First-principles data

With r2SCAN meta-GGA, we obtain for layered hexagonal phase of ZnO containing sodium at 16.7% and yttrium at 16.7% of the cation sites, constrained to stay flat (stress-free, one quasi-random Zn32Na8Y8O48 cell) (remark: not checked against measurements) a lattice constant a of 3.555 Å and a lattice constant c of 4.569 Å.
With HSE06 hybrid DFT, we obtain for polar orthorhombic (Pca21) Hf0.5Zr0.5O2 with Y on 9.38% of the cation sites and V on 9.38% of the cation sites (stress-free, one quasi-random Hf13Zr13Y3V3O64 cell) (remark: not checked against measurements; the polar phase is strongly distorted) a lattice constant a of 5.358 Å, a lattice constant b of 5.046 Å and a lattice constant c of 5.093 Å.
With r²SCAN+rVV10, we obtain for Nb-substituted perovskite KTaO3 (2 Nb on Ta sites per 8 formula units) (one quasi-random cell, stress-free, space group Cm, pseudocubic axes a ≤ b ≤ c) (remark: not checked against measurements) a lattice constant a of 3.984 Å, a lattice constant b of 3.984 Å, a lattice constant c of 3.990 Å, a volume per formula unit of 63.33 Å³ and a mean bond angle at the anions that join octahedra of 177.2 degrees.
With r²SCAN+rVV10, we obtain for RP-phase Sr5Ti4O13 co-doped with 1 La at the Sr site and 1 Al at the Ti site per 2 f.u. (lowest arrangement found, stress-free, space group C2, the ideal Ruddlesden-Popper cell's axes a ≤ b) (remark: not checked against measurements) a lattice constant a of 3.874 Å, a lattice constant b of 3.875 Å, a lattice constant c of 35.852 Å, a volume per formula unit of 269.08 Å³ and a mean bond angle at the anions that join octahedra of 175.3 degrees.
With r2SCAN meta-GGA, we obtain for zinc blende AlN with Mg on 4.17% of the cation sites and Ge on 4.17% of the cation sites (stress-free, one quasi-random Al44Mg2Ge2N48 cell) (remark: not checked against measurements) a lattice constant a of 4.386 Å.
Calculations on a rutile cell of 16 TiO2 formula units with 2 Ti replaced with In and 1 O atom removed (lowest arrangement found, stress-free, space group P1, the ideal rutile cell's axes a ≤ b) with GGA-PBEsol (remark: not checked against measurements; the rutile cell can't hold a distortion that may lower it) yield a lattice constant a of 4.635 Å, a lattice constant b of 4.649 Å, a lattice constant c of 3.001 Å, a volume per formula unit of 32.31 Å³ and a largest deviation of a cell angle from 90° of 2.0 degrees.
Calculations on an anatase TiO2 supercell of 16 formula units containing 4 V substituted for Ti and 1 Ti vacancy (lowest arrangement found, stress-free, space group C2, the ideal anatase cell's axes a ≤ b) with r²SCAN+rVV10 (remark: not checked against measurements) yield a lattice constant a of 3.768 Å, a lattice constant b of 3.768 Å, a lattice constant c of 9.365 Å, a volume per formula unit of 33.24 Å³ and a largest deviation of a cell angle from 90° of 0.4 degrees.
Calculations on zinc blende ZnS with Mg on 25% of the cation sites (stress-free, one quasi-random Zn36Mg12S48 cell) with r²SCAN+rVV10 (remark: not checked against measurements) yield a lattice constant a of 5.438 Å.
With GGA-PBEsol, we obtain for zinc blende AlN with Li on 2.08% of the cation sites and Ti on 4.17% of the cation sites (stress-free, one quasi-random Al45Ti2LiN48 cell) (remark: not checked against measurements) a lattice constant a of 4.389 Å.
With r²SCAN+rVV10, we obtain for layered hexagonal phase of ZnO containing lithium at 4.17% and aluminum at 4.17% of the cation sites, constrained to stay flat (stress-free, one quasi-random Zn44Li2Al2O48 cell) (remark: not checked against measurements) a lattice constant a of 3.400 Å and a lattice constant c of 4.421 Å.
With r2SCAN meta-GGA, we obtain for polar o-Hf0.25Zr0.75O2 with 3.12% of the cations replaced by Ba and 1.56% of the O sites left vacant as compensation (stress-free, one quasi-random Zr24Hf7BaO63 cell) (remark: not checked against measurements) a lattice constant a of 5.299 Å, a lattice constant b of 5.064 Å and a lattice constant c of 5.117 Å.
Calculations on layered hexagonal (held flat) Al0.67Sc0.33N with Y on 16.7% of the cation sites (clamped to the wurtzite phase's (0001) plane at +3% biaxial strain, one quasi-random Al24Sc16Y8N48 cell) with r²SCAN+rVV10 (remark: not checked against measurements) yield a lattice constant a of 3.506 Å and a lattice constant c of 4.515 Å.